Computed values

1. Cu2O(100) with 5.6 bridging OH per nm² (a model of copper's native oxide) versus amorphous SiO2 with 4.1 OH per nm², initial uptake of bis(acetylacetonato)dicarbonylruthenium with no inhibitor, precursor at 10 Pa: transition-state theory on r²SCAN+rVV10 (no better than guessing on published processes) (remark: this method missed its lab check on sticking probabilities; first steps on ideal surfaces, not a film's selectivity; one patch of a glass that a learned potential made; the slab has a lower form; this approach missed its lab check on selectivity; uptake on SiO2 is rough; uptake on oxidised Cu is rough) log10 of the uptake rate ratio, surface-oxidized Cu versus SiO2, 250 °C 2.9, log10 of the uptake rate ratio, surface-oxidized Cu versus SiO2, 350 °C 1.6